DFT results

RaBaNi2O6 [P-6m2] was studied in r2SCAN+U, where its magnetic moment per atom equals 0.00 μ_B/atom. Cu7Ga11S20 (copper gallium sulfide) [#16] was studied in HSE06+D3, where its magnetic moment per atom equals 0.00 μ_B/atom.